| Compound | Space group | Functional | Theoretical band gap E_g [eV] |
|---|---|---|---|
| AgC3O5N5 | P21/c | HSE | 2.7 |